First-principles data

r2SCAN gives Sr₂PtCu₃Ge₄ (space group No. 115) a Vzz(Pt) of 4.61 ×10²¹ V/m² and a quadrupole asymmetry parameter for platinum of 0.00.

r2SCAN predicts that Zr₃Cu₂AuAl₃ (space group No. 189) has a Vzz(Au) of -9.28 ×10²¹ V/m², a quadrupole asymmetry parameter for gold of 0.00, an absolute value of the nuclear quadrupole coupling constant of gold of 123 MHz and a highest-frequency Au NQR line of 61.4 MHz.

r2SCAN gives PtGaSi (space group No. 129) a Vzz(Si) of -0.27 ×10²¹ V/m².

r2SCAN+rVV10 predicts that BiHgBr₅ (space group No. 15) has a Vzz(Hg) of -26.4 ×10²¹ V/m² and a quadrupole asymmetry parameter for mercury of 0.31.

r2SCAN gives HfPdPtAu (space group No. 119) a Vzz(Au) of -19.4 ×10²¹ V/m², a quadrupole asymmetry parameter for gold of 0.00, an absolute value of the nuclear quadrupole coupling constant of gold of 256 MHz and a highest-frequency Au NQR line of 128 MHz.

r2SCAN predicts that Sc₂Au (space group No. 62) has a Vzz(Au) of 23.8 ×10²¹ V/m², a quadrupole asymmetry parameter for gold of 0.66, an absolute value of the nuclear quadrupole coupling constant of gold of 315 MHz and a highest-frequency Au NQR line of 169 MHz.

r2SCAN predicts that K₂AmTeO₆ (space group No. 225) has a Vzz(K) of 0.036 ×10²¹ V/m², a quadrupole asymmetry parameter for potassium of 0.00, an absolute value of the nuclear quadrupole coupling constant of potassium of 0.053 MHz, a highest-frequency K NQR line of 0.027 MHz, a Vzz(Te) of -4.67 ×10²¹ V/m² and a quadrupole asymmetry parameter for tellurium of 0.00.

r2SCAN gives Ta₇Ir₆ (space group No. 166) a Vzz(Ir) of -18.3 ×10²¹ V/m², a quadrupole asymmetry parameter for iridium of 0.20, an absolute value of the nuclear quadrupole coupling constant of iridium of 361 MHz and a highest-frequency Ir NQR line of 182 MHz.

r2SCAN gives Ti2AuIn (space group P4/mmm) a Vzz(Au) of -27.6 ×10²¹ V/m² and a quadrupole asymmetry parameter for gold of 0.00.

r2SCAN gives Hf₂Pt₉Ge (space group No. 123) a Vzz(Hf) of 0.19 ×10²¹ V/m², an absolute value of the nuclear quadrupole coupling constant of hafnium of 15.9 MHz and a highest-frequency Hf NQR line of 3.40 MHz.

r2SCAN+rVV10 gives TlAgHg2Cl6 (space group C2/c) a Vzz(Hg) of -44.9 ×10²¹ V/m² and a quadrupole asymmetry parameter for mercury of 0.15.

r2SCAN gives Zr₂NbAu (space group No. 123) a Vzz(Au) of -26.9 ×10²¹ V/m², a quadrupole asymmetry parameter for gold of 0.00, an absolute value of the nuclear quadrupole coupling constant of gold of 355 MHz and a highest-frequency Au NQR line of 178 MHz.

r2SCAN+rVV10 predicts that Rb₂HgTiS₄ (space group No. 70) has a Vzz(Hg) of -17.2 ×10²¹ V/m² and a quadrupole asymmetry parameter for mercury of 0.29.

r2SCAN gives Sr₂Pt₂Au (space group No. 15) a Vzz(Pt) of 32.3 ×10²¹ V/m² and a quadrupole asymmetry parameter for platinum of 0.80.

r2SCAN+U predicts that CeHg2In3Cl6 (space group C2/m) has a Vzz(Hg) of -44.8 ×10²¹ V/m², a quadrupole asymmetry parameter for mercury of 0.47, an absolute value of the nuclear quadrupole coupling constant of mercury of 419 MHz and a highest-frequency Hg NQR line of 217 MHz.

r2SCAN predicts that Cs8Ag2HgO (space group P-1) has a Vzz(Hg) of 32.2 ×10²¹ V/m², a quadrupole asymmetry parameter for mercury of 0.59, an absolute value of the nuclear quadrupole coupling constant of mercury of 301 MHz and a highest-frequency Hg NQR line of 159 MHz.

r2SCAN predicts that RbAuC2 (space group P4/mmm) has a Vzz(Au) of -101 ×10²¹ V/m² and a quadrupole asymmetry parameter for gold of 0.00.

r2SCAN gives Rb₂AgHg (space group No. 11) a Vzz(Hg) of 19.2 ×10²¹ V/m², a quadrupole asymmetry parameter for mercury of 0.95, an absolute value of the nuclear quadrupole coupling constant of mercury of 180 MHz and a highest-frequency Hg NQR line of 103 MHz.

r2SCAN gives Y₁₂Co₆Au (space group No. 204) a Vzz(Y) of -4.41 ×10²¹ V/m², a quadrupole asymmetry parameter for yttrium of 0.47, a Vzz(Co) of 5.23 ×10²¹ V/m², a quadrupole asymmetry parameter for cobalt of 0.75, an absolute value of the nuclear quadrupole coupling constant of cobalt of 53.1 MHz and a highest-frequency Co NQR line of 10.7 MHz.

r2SCAN gives Sr₅Pt₂Sn (space group No. 140) a Vzz(Pt) of -18.5 ×10²¹ V/m² and a quadrupole asymmetry parameter for platinum of 0.00.

r2SCAN gives HfTi₄Os (space group No. 12) a Vzz(Hf) of 16.6 ×10²¹ V/m², a quadrupole asymmetry parameter for hafnium of 0.56, an absolute value of the nuclear quadrupole coupling constant of hafnium of 1351 MHz, a highest-frequency Hf NQR line of 280 MHz, a Vzz(Os) of -7.99 ×10²¹ V/m² and a quadrupole asymmetry parameter for osmium of 0.44.

r2SCAN predicts that SrAuSn₂ (space group No. 11) has a Vzz(Au) of -9.77 ×10²¹ V/m² and a quadrupole asymmetry parameter for gold of 0.03.

r2SCAN predicts that Ti₄Ir₇Si₆ (space group No. 229) has a Vzz(Si) of 0.07 ×10²¹ V/m² and a quadrupole asymmetry parameter for silicon of 0.00.

r2SCAN predicts that UIr (space group No. 63) has a Vzz(Ir) of -20.1 ×10²¹ V/m², a quadrupole asymmetry parameter for iridium of 0.76, an absolute value of the nuclear quadrupole coupling constant of iridium of 396 MHz and a highest-frequency Ir NQR line of 216 MHz.